First-principles data

Task: estimate the r2SCAN+rVV10 result for the band of the bend of SiH bonded to three Si (8 modes per cell) beside the reacting site before the step GeCl4(g) → GeCl3* + Cl* (at two bonded surface atoms (bare Si and bare Si)) on Si(110) covered with hydrogen except at the reacting site (cell area 1.3 nm²).
Answer: lowest harmonic normal-mode frequency within the band 605 cm-1 and upper end of the band's harmonic frequency range 642 cm-1